An Ir interstitial in monoclinic hafnium(IV) oxide [#14] (charge 0, spin 1/2, about C1 symmetry, nucleus: Ir with 4 O at 2.07 to 2.47 Å and 4 Hf at 2.51 to 2.83 Å, part of the defect and with the most spin) was studied in HSE06 (remark: transition-metal guests' couplings missed their lab check; this charge is never the stable one; much of the isotropic part may be the PAW potential's error; the PAW potential made test molecules' isotropic parts too large; the orbital term is left out, and may be large; the isotropic part lacks core polarization; in a test radical the isotropic part was over 25% off the all-electron value), where its isotropic hyperfine constant a$_{iso}$ of iridium-193 equals 204 MHz.